Calculated properties

With r2SCAN+rVV10, we obtain for In3AlSe5S (#6) a density ρ of 5.13 g/cm^3, an energy relative to competing phases of 40 meV atom⁻¹ and a cohesive energy per atom of 3.59 eV per atom.
Calculations on BaRuSb3 (#107) with r2SCAN+rVV10 yield a ΔHf of -0.59 eV per atom.
With Boltzmann equation in r2SCAN, we obtain for LuZnAsO (#166) (temperature: 300) a r²SCAN-calculated mean κph at 300 K of 4.08 W/m·K.
With r2SCAN, for the best-conducting or the mean polarisation, we obtain for SrCuGa (#194) an energy of the first plasmon for the polarisation of highest conductivity or averaged over polarisations of 11.33 eV.
With HSE, we obtain for Cs4RbAu2Cl3 (P4/mmm) a theoretical band-gap energy of 1.65 eV.
Calculations on NaSrBiF6 (#147) with r²SCAN yield a net magnetization of 0.00 μ_B/atom.
With r²SCAN, we obtain for ScRh3O6 (#12) a ΔHf of -1.55 eV per atom.
With r²SCAN, we obtain for Mg2TiS4 (#65) a V/N of 19.4 Å^3/atom.
With r²SCAN, we obtain for dolomite-type CaSn(BO3)2 an optical dielectric constant of 3.10.
Calculations on Sn4P3S (#221) with GGA-PBEsol yield a logarithmically averaged phonon energy ħω_log of 18.2 meV, a London penetration depth λL in the clean limit of 40 nm, a superconducting coherence length in the clean limit of 179 nm, a superconducting gap variation over the Fermi surface of 30 % and a λ⟨ω²⟩ of 275 meV².
Calculations on LuRh2B2 (I4/mmm) (wavelength: 633, thickness: 10) with PBEsol, from the optical spectrum yield a Drude plasma energy ħω_p of 5.73 eV.
With GGA-PBEsol, we obtain for Zr3CS2 (#166) a ΔHf of -1.58 eV per atom.
Calculations on SrPt2P (#180) with r2SCAN, from the optical spectrum yield a Drude plasma energy ħω_p of 2.59 eV.
With r²SCAN, we obtain for MoAlSi (#43) a density ρ of 5.90 g/cm^3, an energy relative to competing phases of 28 meV atom⁻¹, a cohesive energy per atom of 5.02 eV per atom and a D(EF) of 0.54 per eV per atom.
Calculations on Na2ZrS3 (#12) with r²SCAN yield a net magnetization of 0.00 μ_B/atom.
Calculations on LiYPb (P-6m2) with r²SCAN yield a ρph(300 K) along the best-conducting direction (r2SCAN) of 57.20 uOhm cm.
With LDA, we obtain for NaAuBi (P-6m2) a ΔHf of -0.27 eV per atom.
With r²SCAN, we obtain for Li12BaSn (Fm-3c) a density ρ of 1.63 g/cm^3, an energy relative to competing phases of 64 meV atom⁻¹, a cohesive energy per atom of 1.83 eV per atom and a D(EF) of 0.42 per eV per atom.
With r²SCAN, we obtain for Hf2BeSi (Pmn21) a density ρ of 10.09 g/cm^3, an energy relative to competing phases of -10 meV atom⁻¹, a cohesive energy per atom of 5.99 eV per atom and a D(EF) of 0.44 per eV per atom.
With r²SCAN, we obtain for Sr2CoO3 (#12) an energy relative to competing phases of 1 meV atom⁻¹.
Calculations on CaZn4Al2Ge2 (P4/mmm) with r²SCAN yield a net magnetization of 0.00 μ_B/atom.
Calculations on CsHBr2 (#140) with HSE yield a theoretical band-gap energy of 5.82 eV.
Calculations on Li2TiSiO5 (P4/nmm) with r²SCAN yield an optical dielectric constant of 3.34, a lowest optic-mode frequency ω_opt,min of -28 cm-1 and a frequency of the highest optical mode at the Γ point (LO–TO splitting included) of 1054 cm-1.
Calculations on La2O3 (Cmc21) with r²SCAN yield a density ρ of 6.51 g/cm^3, an energy relative to competing phases of 26 meV atom⁻¹ and a cohesive energy per atom of 6.93 eV per atom. In experiments on La2O3 (P-3m1), the density is 6.51 g/cm³ (approximate) and the cohesive energy is 7.0141 eV per atom (0 K).